DFT results

| Compound | Functional | Remark | Result |
|---|---|---|---|
| a-Al₂O₃ with a crystalline Ta₃WN₄ overlayer, with 7 interfacial O atoms per nm² | r²SCAN | a learned potential made the glass | work function of the parted electrode 6.260 eV |
| a-Al₂O₃ with a crystalline Mo₃HfN₄ overlayer, with 7 interfacial O atoms per nm² | r²SCAN | a learned potential made the glass | work function of the parted electrode 4.836 eV |
| a-ZrO₂ with a Ta₃V overlayer | r²SCAN | a learned potential made the glass | work function of the parted electrode 4.078 eV; unrelaxed work of separation 3.597 J/m² |
| a-Al₂O₃ with a largely disordered Al₃Ir overlayer, with 2 interfacial O atoms per nm² | r²SCAN | a learned potential made the glass | work function of the parted electrode 4.279 eV; unrelaxed work of separation 2.695 J/m² |
| a-Al₂O₃ with a Mo₃Al overlayer | r²SCAN | a learned potential made the glass | work function of the parted electrode 4.060 eV; unrelaxed work of separation 1.828 J/m² |
| a-HfSiO₄ with a crystalline Pt₃Au overlayer | r²SCAN | a learned potential made the glass | work function of the parted electrode 5.609 eV; unrelaxed work of separation 0.574 J/m² |
| Ru3Pd on amorphous HfO2 | r²SCAN | a learned potential made the glass | work function of the parted electrode 4.532 eV; unrelaxed work of separation 1.767 J/m² |
| a-HfO₂ with a WY overlayer | r²SCAN | a learned potential made the glass | work function of the parted electrode 2.971 eV; unrelaxed work of separation 3.332 J/m² |